Calculated properties

Calculations on an O vacancy near the interface of orthorhombic HfO2(100) on amorphous Al2O3 (site in the amorphous Al2O3 film, 3.9 Å off interface 2, CN = 3 (Al)) with HISS (remark: one site in one model; shallow levels aren't counted; a nearby site is lower; a lower state of another sort isn't counted; includes a wider rearrangement of the stack; a lower structure may be missing) yield a lowest-formation-energy charge state at the VBM of orthorhombic HfO2 of 2 e and a stable charge state with the Fermi level at the CBM of orthorhombic HfO2 of 0.00 e.